HSE06-D3(BJ)//r2SCAN+rVV10 run on H-covered Si(001)-2×1, reaction Si2Cl6(g) + H* → SiCl3* + SiHCl3(g) (exchange with a surface group; the two bonds swap partners) at a surface Ge atom next to Si, 2.36 nm² cell (remark: its k-points omit Γ, so the gap may be too wide) finished: E_LUMO − E_vac of the slab after reaction, with any gaseous byproduct removed = -3.36 eV
HSE06-D3(BJ)//r2SCAN+rVV10 run on AlN(10-10), with one NH2 on each top Al and one H on each top N, reaction N-AlMe2* + N → N-AlMe(CH2)* + NH (hydrogen abstraction by a radical; following N-H* + AlMe3 → N-AlMe2* + CH4; the grafted Al is bonded to one N and one NH2 of the surface), 0.93 nm² cell finished: E_LUMO − E_vac of the slab after reaction, with any gaseous byproduct removed = -2.22 eV
HSE06-D3(BJ)//r2SCAN+rVV10 run on H/Si(110) at a coverage of one H on every top-layer Si atom, etch step (*Si)(*SiH)2SiF + HF(g) + HF(g) → (*Si)(*SiH)SiF2 + *SiH2 + HF(g) (HF breaking the Si-Si chain bond, with a second HF as the proton's relay), 1.25 nm² cell (remark: its k-points omit Γ, so the gap may be too wide) finished: E_LUMO of the reacted slab (E_vac = 0, any gas product removed) = -3.26 eV
HSE06-D3(BJ)//r2SCAN+rVV10 run on low-cristobalite SiO2(101) carrying 4.9 single silanol (≡Si–OH) sites per nm², etch step (*O)SiF3 + CHF3(g) → *OCHF2 + SiF4(g) (CHF3 breaking the last Si-O back bond; once the site has reacted with 2 HF), 1.63 nm² cell finished: E_LUMO of the reacted slab (E_vac = 0, any gas product removed) = -1.36 eV